Simulation summary

When HfTe3 (P2_1/m, monoclinic) (compare: mixture) is calculated with DFT-PBEsol, the E_g (PBEsol) is 0.00 eV.
We ran DFT (r2SCAN) on a dilute Si dopant in Hf4ZrN5 (I4/m, tetragonal) and found that its enthalpy of solution of Si is 2.36 eV, its enthalpy of solution of Si at saturation is 3.27 eV and its Si solute misfit volume ΔV is 13.9 Å^3.
When Ca7MgSi8Te8O48 (P312, trigonal) is calculated with r²SCANh, the volumetric mass density is 4.63 g/cm³ and the energy relative to competing phases is 21 meV atom⁻¹.
When a dilute Hg dopant in NbB3 (C2/c, monoclinic) is calculated with DFT (r2SCAN), the enthalpy of solution of Hg is 4.26 eV, the enthalpy of solution of Hg at saturation is 4.26 eV and the Hg solute misfit volume ΔV is 5.4 Å^3.